When GaMe3 adsorbed on bare amorphous HfO2 (associative (non-dissociative) adsorption at 0.84 nm⁻²) is calculated with r2SCAN+rVV10 (remark: not checked against measurements; one small patch, and a learned potential made the glass), the adsorption energy (negative if bound) is -1.82 eV. We ran r2SCAN+rVV10 on a shorted metal-ferroelectric-metal structure of Pca2_1 Hf0.5Zr0.5O2(001) with N-terminated TiN(111) as top and bottom electrodes (8 cation planes thick, ordered alloy, rock-salt TiN strained to fit the film, abrupt single-domain model, polarization counted from cubic fluorite, with 1 O removed for each outermost cation at its top interface, polarized toward the top interface) (remark: not checked against measurements; an electrode reconstructed; an electrode reconstructed in the reference capacitor) and found that its shift of the top interface's electron barrier from the stoichiometric interface's is -3.70 eV. When the reaction N-H* + SiMe2Cl2 → N-SiMe2Cl* + HCl (first ligand exchange) on β-Si3N4(0001) with 6.0 NH2 and 6.0 NH per nm² (1.50 nm² cell) is calculated with rev-vdW-DF2//r2SCAN+rVV10 (remark: r2SCAN+rVV10 missed its lab check on barriers; other bonds change too), the reverse barrier (from the adsorbed products) is 1.21 eV and the overall barrier (largest rise from any state to a later one, desorption included) is 1.01 eV. When a substitutional Zr impurity at the Bi site (ZrBi) in rhombohedral bismuth telluride (space group R-3m) is calculated with r2SCAN+rVV10 with HSE06 band edges + a hydrogenic model with r2SCAN's band mass (remark: spin-orbit coupling matters here, and is left out; less sure for a partly filled d or f shell; this method missed its lab check), the transition level above valence band (+1/0) is 0.84 eV and the transition level below conduction band (+1/0) is 0.00 eV.